DFT results

Task: estimate the DD-PBE0 on HSE06 geometries result for the point defect O_N in beta-silicon nitride (charge -2, spin 1/2, on the N site with 3 Si at a mean 1.74 Å, about C1 symmetry) (remark: this charge is never the stable one).
Answer: spin population summed over all N atoms 0.26 electrons, spin population summed over all O atoms 0.05 electrons and spin population summed over all Si atoms 0.68 electrons